According to r2SCAN, BiBO₃ in P2₁/c (T = 600 K) has an a-axis phonon thermal conductivity κph of 1.3 W/m-K, a lattice thermal conductivity κl in the b direction of 1.3 W/m-K and a c-axis phonon thermal conductivity kph of 1.4 W/m-K. According to r²SCAN+rVV10, I₂O₅ in P2₁/c (T = 300 K) has a κL of 1.4 W/m-K, a lattice thermal conductivity κ_pure of isotopically pure material of 1.4 W/m-K, a phonon thermal conductivity for a grain size of 100 nm of 1.3 W/m-K, a phononic thermal diffusivity of 0.66 mm²/s, an isochoric volumetric heat capacity of 2.16 MJ/(m³ K) and a heat-capacity-weighted anharmonic phonon linewidth as a percentage of frequency of 4.0.